First-principles data

migration of Au atoms through the bulk rhodium lattice | PBEsol (remark: the same calculation in r2SCAN missed its lab check) | energy difference between substitutional Au and the most stable state of Au there 0.00 eV | E(Au_Rh + V_Rh pair) − E(most stable Au state there) 1.79 eV